Calculated properties

Q: What does LDA on r²SCAN+rVV10 geometries give for a freestanding (100)-oriented ZrO2 thin film 6 cation layers thick, cut from the ferroelectric orthorhombic Pca2_1 phase (polar axis ∥ c, uncapped, 1×2 cell, Zr-site Lu doping in the first subsurface cation plane, 2 Lu and 1 O vacancy per 51 Å²) (remark: not checked against measurements; the doped film is only metastable)?
A: The Lu doping energy relative to bixbyite Lu2O3 as reactant and monoclinic ZrO2 as product is 0.313 eV per Lu and the change in vacuum-level offset upon doping (face nearer the dopants minus far face) is -0.31 eV.